DFT results

Formula, Space group, Method, Result
TaPt2Zn, P4/mmm, r2SCAN meta-GGA, bare intraband plasma frequency ħω_p 5.90 eV; smallest principal value of unscreened ħω_p 5.78 eV; lowest volume plasmon energy Ep 18.11 eV; negative of the ratio of the real to the imaginary part of the permittivity at 633 nm 0.09; solar absorptance αs (opaque) 39 %; visible light transmittance of a 10 nm film 21 %
Ca3 Ni1 Pt8, R-3m, r2SCAN meta-GGA, bare intraband plasma frequency ħω_p 3.63 eV; smallest principal value of unscreened ħω_p 2.30 eV; negative of the ratio of the real to the imaginary part of the permittivity at 633 nm 0.50; solar absorptance αs (opaque) 35 %; visible light transmittance of a 10 nm film 25 %; bandwidth of hyperbolic dispersion 0.00 eV
Ni2 Y1 Zn4, P42/mnm, r2SCAN meta-GGA, bare intraband plasma frequency ħω_p 4.87 eV; smallest principal value of unscreened ħω_p 4.39 eV; lowest volume plasmon energy Ep 13.13 eV; negative of the ratio of the real to the imaginary part of the permittivity at 633 nm 0.41; solar absorptance αs (opaque) 35 %; visible light transmittance of a 10 nm film 27 %
C2 Nb4 Zn1, Cmcm, r2SCAN meta-GGA, bare intraband plasma frequency ħω_p 3.08 eV; smallest principal value of unscreened ħω_p 1.82 eV; lowest volume plasmon energy Ep 20.61 eV; solar absorptance αs (opaque) 45 %; visible light transmittance of a 10 nm film 23 %; bandwidth of hyperbolic dispersion 0.00 eV
In2 Tc1 Th6, P-62m, r2SCAN meta-GGA, bare intraband plasma frequency ħω_p 3.36 eV; smallest principal value of unscreened ħω_p 2.56 eV; lowest volume plasmon energy Ep 13.21 eV; negative of the ratio of the real to the imaginary part of the permittivity at 633 nm 0.53; solar absorptance αs (opaque) 30 %; visible light transmittance of a 10 nm film 17 %
Al1 Au5 Cu2, Pbam, r2SCAN meta-GGA, bare intraband plasma frequency ħω_p 7.01 eV; smallest principal value of unscreened ħω_p 6.86 eV; negative of the ratio of the real to the imaginary part of the permittivity at 633 nm 1.7; solar absorptance αs (opaque) 22 %; visible light transmittance of a 10 nm film 40 %; bandwidth of hyperbolic dispersion 0.00 eV
As3 P1 Te4 Y8, R-3m, r²SCAN+rVV10, bare intraband plasma frequency ħω_p 3.88 eV; smallest principal value of unscreened ħω_p 2.93 eV; lowest volume plasmon energy Ep 16.23 eV; solar absorptance αs (opaque) 61 %; visible light transmittance of a 10 nm film 58 %; bandwidth of hyperbolic dispersion 0.42 eV
ScHf3Sn2C2, P3m1, r2SCAN meta-GGA, bare intraband plasma frequency ħω_p 4.51 eV; smallest principal value of unscreened ħω_p 2.82 eV; lowest volume plasmon energy Ep 17.01 eV; solar absorptance αs (opaque) 46 %; visible light transmittance of a 10 nm film 27 %; bandwidth of hyperbolic dispersion 0.00 eV
Cu1 La2 Ni3 P4, P-4m2, r2SCAN meta-GGA, bare intraband plasma frequency ħω_p 3.30 eV; smallest principal value of unscreened ħω_p 2.61 eV; lowest volume plasmon energy Ep 16.38 eV; solar absorptance αs (opaque) 49 %; visible light transmittance of a 10 nm film 30 %; bandwidth of hyperbolic dispersion 0.00 eV
B1 Ir4 Sc1, P6/mmm, r2SCAN meta-GGA, bare intraband plasma frequency ħω_p 3.61 eV; smallest principal value of unscreened ħω_p 3.28 eV; lowest volume plasmon energy Ep 15.66 eV; negative of the ratio of the real to the imaginary part of the permittivity at 633 nm 0.24; solar absorptance αs (opaque) 35 %; visible light transmittance of a 10 nm film 17 %
Ag4 Ca1 Mg3, P4/mmm, r2SCAN meta-GGA, bare intraband plasma frequency ħω_p 7.01 eV; lowest volume plasmon energy Ep 8.01 eV; negative of the ratio of the real to the imaginary part of the permittivity at 633 nm 2.3; solar absorptance αs (opaque) 15 %; visible light transmittance of a 10 nm film 36 %; bandwidth of hyperbolic dispersion 0.00 eV
Ag2Au, C2/m, r2SCAN meta-GGA, bare intraband plasma frequency ħω_p 8.10 eV; smallest principal value of unscreened ħω_p 7.65 eV; negative of the ratio of the real to the imaginary part of the permittivity at 633 nm 4.2; solar absorptance αs (opaque) 15 %; visible light transmittance of a 10 nm film 55 %; bandwidth of hyperbolic dispersion 0.00 eV
La8MgCu2, C2/m, r2SCAN meta-GGA, bare intraband plasma frequency ħω_p 2.74 eV; smallest principal value of unscreened ħω_p 2.43 eV; lowest volume plasmon energy Ep 10.54 eV; negative of the ratio of the real to the imaginary part of the permittivity at 633 nm 0.58; solar absorptance αs (opaque) 33 %; visible light transmittance of a 10 nm film 23 %
Au9 Ba1 Sb2, R-3m, r2SCAN meta-GGA, bare intraband plasma frequency ħω_p 3.58 eV; smallest principal value of unscreened ħω_p 3.01 eV; negative of the ratio of the real to the imaginary part of the permittivity at 633 nm 0.39; solar absorptance αs (opaque) 38 %; visible light transmittance of a 10 nm film 25 %; bandwidth of hyperbolic dispersion 0.00 eV
Ga4 Pd1 Rh3 Sr2, P-4m2, r2SCAN meta-GGA, bare intraband plasma frequency ħω_p 3.83 eV; smallest principal value of unscreened ħω_p 3.03 eV; lowest volume plasmon energy Ep 12.66 eV; negative of the ratio of the real to the imaginary part of the permittivity at 633 nm 0.55; solar absorptance αs (opaque) 36 %; visible light transmittance of a 10 nm film 31 %
CsCl-type ScCu, -, r2SCAN meta-GGA, bare intraband plasma frequency ħω_p 5.55 eV; lowest volume plasmon energy Ep 13.04 eV; negative of the ratio of the real to the imaginary part of the permittivity at 633 nm 0.40; solar absorptance αs (opaque) 40 %; visible light transmittance of a 10 nm film 54 %; average imaginary part of the interband relative permittivity (800–2500 nm) 22
Al9 Dy1 Ni3, R32, r2SCAN meta-GGA, bare intraband plasma frequency ħω_p 3.41 eV; smallest principal value of unscreened ħω_p 3.21 eV; lowest volume plasmon energy Ep 16.30 eV; solar absorptance αs (opaque) 48 %; visible light transmittance of a 10 nm film 18 %; bandwidth of hyperbolic dispersion 0.00 eV
C1 N1 Ti4 Zn2, P-3m1, r2SCAN meta-GGA, bare intraband plasma frequency ħω_p 3.82 eV; smallest principal value of unscreened ħω_p 1.99 eV; lowest volume plasmon energy Ep 14.66 eV; solar absorptance αs (opaque) 46 %; visible light transmittance of a 10 nm film 30 %; bandwidth of hyperbolic dispersion 0.00 eV
lanthanum manganese oxide, Pm-3m, r²SCAN+U, bare intraband plasma frequency ħω_p 3.40 eV; lowest volume plasmon energy Ep 12.26 eV; solar absorptance αs (opaque) 70 %; visible light transmittance of a 10 nm film 82 %; average imaginary part of the interband relative permittivity (800–2500 nm) 3.3
MnAl2AsO8, Cmmm, r²SCAN+U, bare intraband plasma frequency ħω_p 1.53 eV; smallest principal value of unscreened ħω_p 1.06 eV; lowest volume plasmon energy Ep 1.14 eV; width of the transparency window above the plasmon 0.00 eV; solar absorptance αs (opaque) 82 %; visible light transmittance of a 10 nm film 89 %
N5 Ti6, C2/m, r2SCAN meta-GGA, bare intraband plasma frequency ħω_p 3.40 eV; smallest principal value of unscreened ħω_p 3.18 eV; lowest volume plasmon energy Ep 12.46 eV; negative of the ratio of the real to the imaginary part of the permittivity at 633 nm 0.74; solar absorptance αs (opaque) 33 %; visible light transmittance of a 10 nm film 25 %
La2 Sn7 Y1, Cmmm, r2SCAN meta-GGA, bare intraband plasma frequency ħω_p 3.58 eV; smallest principal value of unscreened ħω_p 1.93 eV; lowest volume plasmon energy Ep 13.35 eV; negative of the ratio of the real to the imaginary part of the permittivity at 633 nm 0.15; solar absorptance αs (opaque) 36 %; visible light transmittance of a 10 nm film 20 %
La2Au3Zn4Ge, P-4m2, r2SCAN meta-GGA, bare intraband plasma frequency ħω_p 4.25 eV; smallest principal value of unscreened ħω_p 2.39 eV; lowest volume plasmon energy Ep 12.15 eV; negative of the ratio of the real to the imaginary part of the permittivity at 633 nm 0.48; solar absorptance αs (opaque) 35 %; visible light transmittance of a 10 nm film 27 %
Ge2 Nd1 Pt2, I4/mmm, r2SCAN meta-GGA, bare intraband plasma frequency ħω_p 5.24 eV; smallest principal value of unscreened ħω_p 4.76 eV; lowest volume plasmon energy Ep 14.67 eV; negative of the ratio of the real to the imaginary part of the permittivity at 633 nm 0.19; solar absorptance αs (opaque) 41 %; visible light transmittance of a 10 nm film 41 %